{"compound": "MoIr2Co(100) surface", "space_group": "I4/mmm", "system": "3.8 Å slab", "method": "GGA-PBEsol", "average DOS within approximately ±0.2 eV of the Fermi level [states/eV per atom]": 1.328, "maximum spin magnetic moment on a single atom [Bohr magnetons]": 0.410}